First-principles data

According to r2SCAN+U, MgV4O10 (P-1) has a field gradient Vzz (Mg) of 1.16 ×10²¹ V/m², a field gradient's asymmetry (Mg) of 0.98, a quadrupole coupling size (Mg) of 5.58 MHz and a highest NQR line (Mg) of 1.48 MHz.

At the r2SCAN+rVV10 level, C$_{16}$H$_{11}$ClN$_2$OS$_2$ (P$\bar{1}$, triclinic) shows a field gradient Vzz (O) of -17.6 ×10²¹ V/m², a field gradient's asymmetry (O) of 0.18, a quadrupole coupling size (O) of 10.9 MHz, a highest NQR line (O) of 3.24 MHz, a field gradient Vzz (Cl) of 34.5 ×10²¹ V/m² and a field gradient's asymmetry (Cl) of 0.14.

According to r2SCAN+rVV10, NSe$_2$Cl$_3$ (P2$_1$/c, monoclinic) has a field gradient Vzz (N) of -8.00 ×10²¹ V/m², a field gradient's asymmetry (N) of 0.11, a quadrupole coupling size (N) of 3.95 MHz and a highest NQR line (N) of 3.08 MHz.

At the r²SCAN level, NaLaScNbO6 (C2/m) shows a field gradient Vzz (Nb) of 2.48 ×10²¹ V/m², a field gradient's asymmetry (Nb) of 0.45, a quadrupole coupling size (Nb) of 19.2 MHz and a highest NQR line (Nb) of 3.15 MHz.

According to r2SCAN+rVV10, Rb$_2$Li$_2$ThTe$_4$ (C2/m, monoclinic) has a field gradient Vzz (Rb) of -1.24 ×10²¹ V/m², a field gradient's asymmetry (Rb) of 0.08, a quadrupole coupling size (Rb) of 4.02 MHz, a highest NQR line (Rb) of 2.01 MHz, a field gradient Vzz (Li) of -0.029 ×10²¹ V/m² and a field gradient's asymmetry (Li) of 0.54.

According to r²SCAN, Li$_2$La$_2$O$_2$TeSe (P4mm, tetragonal) has a field gradient Vzz (Li) of 0.053 ×10²¹ V/m², a field gradient's asymmetry (Li) of 0.08, a quadrupole coupling size (Li) of 0.051 MHz, a highest NQR line (Li) of 0.026 MHz, a field gradient Vzz (O) of 0.31 ×10²¹ V/m² and a field gradient's asymmetry (O) of 0.96.

At the r²SCAN level, YCoC$_2$ (Cmcm, orthorhombic) shows a field gradient Vzz (C) of -2.27 ×10²¹ V/m² and a field gradient's asymmetry (C) of 0.64.

At the r²SCAN level, YPd$_2$AgGa$_2$ (P$\bar{3}$m1, trigonal) shows a field gradient Vzz (Y) of -3.08 ×10²¹ V/m², a field gradient's asymmetry (Y) of 0.00, a field gradient Vzz (Pd) of 5.37 ×10²¹ V/m², a field gradient's asymmetry (Pd) of 0.00, a quadrupole coupling size (Pd) of 85.6 MHz and a highest NQR line (Pd) of 25.7 MHz.

At the r2SCAN+rVV10 level, Mg$_3$CdCl$_8$ (R$\bar{3}$m, rhombohedral) shows a field gradient Vzz (Mg) of 0.31 ×10²¹ V/m², a field gradient's asymmetry (Mg) of 0.58, a quadrupole coupling size (Mg) of 1.49 MHz, a highest NQR line (Mg) of 0.421 MHz, a field gradient Vzz (Cd) of 2.35 ×10²¹ V/m² and a field gradient's asymmetry (Cd) of 0.00.

According to r²SCAN, Pd$_6$AuBi (Fm$\bar{3}$m, cubic) has a field gradient Vzz (Pd) of 8.45 ×10²¹ V/m², a field gradient's asymmetry (Pd) of 0.02, a quadrupole coupling size (Pd) of 135 MHz, a highest NQR line (Pd) of 40.5 MHz, a field gradient Vzz (Au) of 0.00 ×10²¹ V/m² and a field gradient Vzz (Bi) of 0.00 ×10²¹ V/m².

At the r²SCAN level, YScCu$_2$ (P4/mmm, tetragonal) shows a field gradient Vzz (Cu) of -1.33 ×10²¹ V/m², a field gradient's asymmetry (Cu) of 0.00, a quadrupole coupling size (Cu) of 7.08 MHz and a highest NQR line (Cu) of 3.54 MHz.

At the r²SCAN level, GaCr$_3$Se$_5$ (C2/m, monoclinic) shows a field gradient Vzz (Ga) of 2.24 ×10²¹ V/m², a field gradient's asymmetry (Ga) of 0.41, a quadrupole coupling size (Ga) of 9.25 MHz and a highest NQR line (Ga) of 4.75 MHz.

At the r²SCAN level, CrMn$_2$GaC (P4/mmm, tetragonal) shows a field gradient Vzz (Cr) of -12.9 ×10²¹ V/m², a field gradient's asymmetry (Cr) of 0.16, a quadrupole coupling size (Cr) of 46.7 MHz, a highest NQR line (Cr) of 23.4 MHz, a field gradient Vzz (Mn) of -10.8 ×10²¹ V/m² and a field gradient's asymmetry (Mn) of 0.23.

At the r²SCAN level, Mg$_5$ZnAl$_2$ (Cmcm, orthorhombic) shows a field gradient Vzz (Zn) of 2.27 ×10²¹ V/m², a field gradient's asymmetry (Zn) of 0.06, a quadrupole coupling size (Zn) of 6.70 MHz, a highest NQR line (Zn) of 2.01 MHz, a field gradient Vzz (Al) of -0.69 ×10²¹ V/m² and a field gradient's asymmetry (Al) of 0.77.

At the r2SCAN+rVV10 level, CuSbTe (Pnma, orthorhombic) shows a field gradient Vzz (Cu) of 3.50 ×10²¹ V/m², a field gradient's asymmetry (Cu) of 0.56, a quadrupole coupling size (Cu) of 18.6 MHz, a highest NQR line (Cu) of 9.79 MHz, a field gradient Vzz (Sb) of -20.9 ×10²¹ V/m² and a field gradient's asymmetry (Sb) of 0.43.

According to r²SCAN, calcium indate (Fd$\bar{3}$m, cubic) has a field gradient Vzz (Ca) of 0.00 ×10²¹ V/m², a field gradient Vzz (In) of -6.19 ×10²¹ V/m², a field gradient's asymmetry (In) of 0.00, a quadrupole coupling size (In) of 116 MHz, a highest NQR line (In) of 19.3 MHz and a field gradient Vzz (O) of -3.62 ×10²¹ V/m².